{"compound": "W(CO)₆/m-HfO₂(1̄11), hydroxylated (terminal OH: 2.3 nm⁻², bridging OH: 2.3 nm⁻², H₂O: 2.3 nm⁻²)", "system": "coverage 0.76 per nm², intact", "method": "r²SCAN+rVV10", "shortest O-Hf bond length between adsorbate and surface [Å]": 2.57, "shortest donor-H-to-acceptor distance in O-H···O hydrogen bonds from the surface [Å]": 2.26, "largest adsorption-induced change in W-C bond length [Å]": -0.023}